[DFT (r2SCAN)] hexagonal GaNiZr(10-10) surface [P-62m], slab thickness = 5.9 Å: mean distance to the nearest neighbour = 2.532 Å, distance between the film's outermost nuclei = 4.486 Å, shortest distance between two atoms = 2.434 Å
[DFT (PBEsol)] rhombohedral CaGaRhSr(11-20) surface [R3m], slab thickness = 10.6 Å: work function = 3.1 eV
[DFT (r2SCAN)] SrPd3P [Pm], C substituting for P, 1 in 6: substitution energy = 3.3 eV
[DFT (PBEsol)] cubic Br6CrCs2K [Fm-3m], neutral point defect F_i, 30-atom host supercell, chemical potentials taken from the elemental phases: formation energy = -1.6 eV